Calculated properties

the first transition state in the aqueous cleavage of the Si-O bond of Si(OH)2F-OSiH3 (a cluster model of SiO2) by NH2OH (by its O) (3 further explicit waters, etchant at 1 mol/L, associative path; at this point: Si-O forms) was studied in B3LYP-D4/C-PCM, where its silicon–oxygen separation along the bond to the leaving group equals 1.627 Å, its imag. freq. (abs. value) equals 82 cm-1, its Si···O distance for the bond being formed equals 2.629 Å and its entering group–reaction centre–leaving group angle equals 80 deg.
tungsten disilicide(112) (No. 139) (outer planes as cut: Si/Si/W/Si at depths of 0.0/0.7/1.3/2.0 Å, axes: 3.2 × 3.2 × 7.9 Å) was studied in RPBE//rev-vdW-DF2 (remark: not checked against measurements), where its surface energy per unit area (at mid-range chemical potentials) equals 1.86 J m⁻².
An O atom (bonded to 2 In and 2 Zn; 3.60 Å from the defect) at interstitial H (charge -1; as a hydroxyl; nearest metals Ga at 2.7 Å, In at 2.8 Å, In at 2.8 Å, Zn at 2.9 Å and In at 2.9 Å) in amorphous-phase InGaZnO₄ was studied in r²SCAN (remark: not checked against measurements; a learned potential made the glass; it may ionize in a larger cell; metals trap two of the electrons, and in HSE06 such forms are almost never as stable as charge +1; without the cell's charged background, about 0.2 eV higher per unit of positive charge; with the core hole its sign may differ), where its O 1s binding energy shift without final-state effects, relative to the O average in the defect-free film equals -0.45 eV and its change in the atom's initial-state O 1s binding energy on introducing the defect equals 0.10 eV.
SiCl₂I* → SiClI* + Cl* on the Si-terminated C54-TiSi₂(111) surface was studied in harmonic transition-state theory on RPBE//rev-vdW-DF2, where its log₁₀ of the forward rate constant kf (s⁻¹) at 200 °C equals 10.4, its log₁₀ of the forward rate constant kf (s⁻¹) at 300 °C equals 10.8, its log₁₀ of the forward rate constant kf (s⁻¹) at 400 °C equals 11.1 and its log10 of the reverse rate constant in s⁻¹ at 300 °C, per site at unit coverages equals 11.5.
the gas-phase dissociative electron attachment e⁻ + PCl2(OSiMe3) → PCl2 + OSiMe3⁻ was studied in PBE0-D3(BJ)//ωB97X-D3(BJ) (remark: not checked against measurements), where its thermochemical onset at 0 K equals 1.50 eV.
Within ωB97X-D3(BJ), the transition state of the gas-phase reaction MoO2Br2 + cyclo[NHSiH2NHSiH2] → MoO(cyclo[NSiH2NHSiH2])(OH)Br2 (singlet path; second reactant: a molecular model of a silazane ring of two Si; surface modeled: silicon nitride) is found to have a length of the H-N bond being cleaved of 1.41 Å, an order of the breaking hydrogen-nitrogen bond from Mayer analysis of 0.26, an incipient Mo–N bond distance of 2.13 Å, a forming-bond Mo-N Mayer BO of 0.71, an incipient H–O bond distance of 1.12 Å and a forming-bond H-O Mayer BO of 0.62.
Hf₀.₅Zr₀.₅O₂ (polar orthorhombic Pca2₁) doped with Gd on 6.25% of the cation sublattice and charge-balanced by vacancies on 1.56% of O sites (uniform cation-plane-crossing switching path through Pbcm (oxygen crosses), (111) film, ε_biax = -3%, one quasirandom Hf₁₅Zr₁₅Gd₂O₆₃ cell) was studied in r2SCAN+rVV10 (remark: not checked against measurements), where its ΔEsw (switching barrier) equals 108.6 meV per formula unit, its energy of the switched state relative to the initial state, with the dopant sites unchanged equals 9.6 meV per formula unit, its switched charge density along c divided by two (Ps) equals 61.9 μC/cm2 and its Ps (⊥ film plane) equals 37.3 μC/cm2.
Within ωB97M-V//ωB97X-D3(BJ), the gas-phase dissociation LaCp2⁻ → LaCp + Cp⁻ (remark: not checked against measurements; a ground state's spin is unsure; spin-contaminated) is found to have a dissociation energy at 0 K of 2.85 eV.
A Li-on-Zr substitution in baddeleyite (zirconia) (lowest-energy configuration for each charge state) was studied in DD-r2SCAN (remark: not checked against measurements), where its lowest principal value of the force dipole tensor at defect charge q = -3, Fermi level at the top of the valence band (positive when it dilates the crystal) equals 1.7 eV, its intermediate principal double-force moment of the defect (elastic dipole, positive = expansive), charge -3, Fermi level at the top of the valence band equals 2.1 eV and its maximum eigenvalue of the elastic dipole tensor Pij for q = -3 and EF = E_VBM (positive = expansive) equals 15.2 eV.
Within r2SCAN+rVV10, In-substituted wurtzite Ga₀.₇₅Sc₀.₂₅N (16.7% cation-site substitution) (zero external stress, random alloy modelled by one Ga₂₈Sc₁₂In₈N₄₈ SQS) (remark: not checked against measurements) is found to have an a of 3.324 Å and a unit-cell edge c of 5.288 Å.
Within r2SCAN+rVV10, the reaction O-SiCl3* + H2O + H2O → O-SiCl2(OH)* + HCl + H2O (co-reactant's ligand exchange; following O-H* + SiCl4 → O-SiCl3* + HCl; the grafted Si is bonded to one O of the surface) on α-cristobalite SiO2(101) with 4.9 single silanols per nm² (1.63 nm² cell) (remark: not checked against measurements) is found to have an adsorption energy of both molecules together, before reaction, negative if bound of -1.54 eV, a reaction energy from separated reactants to separated products of -0.13 eV, an overall reaction energy at the best site found, separated reactants to separated products of -0.49 eV, an E(adsorbed products) − E(separated reactants), before desorption of -1.20 eV and a total desorption energy for the two gaseous byproducts of 1.08 eV.
The ligand transfer O* + NbF5 → O-NbF4* + F*, which hands F to a top Hf atom (originally bonded to 6 O) on bare monoclinic HfO2(-111) (1.31 nm² cell) was studied in transition-state theory on ωB97M-V//r2SCAN+rVV10 (remark: not checked against measurements; a higher saddle may lie on the way), where its base-10 logarithm of the forward rate constant in s⁻¹ at 150 °C, with the adsorbed state as the initial state equals 6.6, its base-10 logarithm of the forward rate constant in s⁻¹ at 250 °C, with the adsorbed state as the initial state equals 7.7 and its base-10 logarithm of the forward rate constant in s⁻¹ at 350 °C, with the adsorbed state as the initial state equals 8.5.